glassy GeS₂, reaction S-S + NH3 → S-NH2 + H-S of one molecule with one S-S bond, at one 2.06 Å bond picked as typical, with the attacked S bonded to 1 S and 1 Ge, and the leaving S to 1 S and 1 Ge at an angle of 94° to the bond, before the molecule comes | r2SCAN+rVV10 (remark: a learned potential made the glass) | Bader atomic charge Q of the attacked sulfur centre: -0.32 e | leaving S Bader charge: -0.32 e